{"formula": "4H-SiC", "sg": "P63mc, no. 186", "case": "H incorporated on the C sublattice (HC), 4H structure, H off-center at the quasicubic C site, in the +1 charge state", "xc": "r2SCAN meta-GGA", "interatomic distance between H and the 3rd through 4th nearest of the silicon atoms neighboring it or its unrelaxed position [angstrom]": 2.63, "radial force constant for the 3rd to 4th shortest H–Si contacts (counting Si atoms neighbouring H or its unrelaxed site) [eV/Å²]": 0.8}